Computed values

| Compound | System | Method | Remark | log10 of the net turnover frequency in s⁻¹ at 150 °C, neglecting competing reactions | log10 of the net turnover frequency in s⁻¹ at 250 °C, neglecting competing reactions | log10 of the net turnover frequency in s⁻¹ at 350 °C, neglecting competing reactions |
|---|---|---|---|---|---|---|
| Ru(0001) (clean surface) | reaction Hf(OtBu)4 → Hf(OtBu)3* + OtBu* (Hf(OtBu)4 = tetrakis(tert-butoxo)hafnium) at a full inhibitor layer of acetic acid (bound by AcOH → C2H3O2* + ½ H2; 7.6 per nm²), less one molecule per cell,, surface cell area 1.57 nm², p = 10 Pa | transition-state theory on rev-vdW-DF2//r²SCAN+rVV10 | not checked against measurements; from a constrained structure, not a true saddle; the final products' energy is unknown; with estimated vibrations | -44.7 | -37.2 | -32.1 |